Computed values

Task: estimate the rVV10 result for orthorhombic Rb(H<sub>2</sub>SeO<sub>3</sub>)(HSeO<sub>3</sub>) (space group #19).
Answer: energy of formation -1.11 eV per atom